CaCu5-type Co5Y, Fe substitutional on Co (6-fold site), x_Fe = 10%; GGA-PBE; density of electronic states g(E) within roughly 0.4 eV on either side of the Fermi level: 1.306 states/eV per atom; spin polarization near EF: -67.62 %; M_tot per cell: 15.39 μB; maximum local spin moment: 2.548 μB
Co3Mn3Si2 (R-3m); optB86b-vdW; density of electronic states g(E) within roughly 0.4 eV on either side of the Fermi level: 1.100 states/eV per atom; spin polarization near EF: -4.30 %; maximum local spin moment: 2.723 μB
MnRuAs (P-62m); r²SCAN; density of electronic states g(E) within roughly 0.4 eV on either side of the Fermi level: 0.338 states/eV per atom; spin polarization near EF: -25.22 %; maximum local spin moment: 3.931 μB
Nb2CN (Pm), P substitutional on C (site 1 of 3), sublattice concentration 1/6; GGA-PBEsol; density of electronic states g(E) within roughly 0.4 eV on either side of the Fermi level: 0.404 states/eV per atom
GeSiCSn (R3m), Ga substituting for Ge (3-fold site), 1 in 8; LDA; density of electronic states g(E) within roughly 0.4 eV on either side of the Fermi level: 0.206 states/eV per atom
ordered Hf0.5Ti0.5TaSi4 (Pm), neutral Ta-site vacancy (site 1 of 2), periodic cell with 24 atoms; GGA-PBE; density of electronic states g(E) within roughly 0.4 eV on either side of the Fermi level: 0.267 states/eV per atom
bcc gold; GGA-PBE; density of electronic states g(E) within roughly 0.4 eV on either side of the Fermi level: 0.239 states/eV per atom
Al4Cu2CoIr (Cmm2), Fe substitutional on Co, sublattice concentration 1/4; r²SCAN; density of electronic states g(E) within roughly 0.4 eV on either side of the Fermi level: 0.114 states/eV per atom
AlZn (R-3m), neutral Al-site vacancy, periodic cell with 50 atoms; LDA (remark: doubtful: the k-mesh, or the interpolation on it, may be too coarse); density of electronic states g(E) within roughly 0.4 eV on either side of the Fermi level: 0.327 states/eV per atom
NbSiAs (P4/nmm), Ge substituting for Si, 1 in 8; PW91; density of electronic states g(E) within roughly 0.4 eV on either side of the Fermi level: 0.239 states/eV per atom
CuAl2O2S2 (Imma); GGA-PBEsol; density of electronic states g(E) within roughly 0.4 eV on either side of the Fermi level: 0.268 states/eV per atom
NbTaCN (P-6); GGA-PBEsol; density of electronic states g(E) within roughly 0.4 eV on either side of the Fermi level: 0.405 states/eV per atom; isotropic shear modulus μ (Hill approximation): 140.8 GPa; Hill-averaged Young's modulus: 363.8 GPa; elastic stiffness c11: 445.9 GPa; elastic stiffness c12: 231.2 GPa; elastic stiffness c13: 163.4 GPa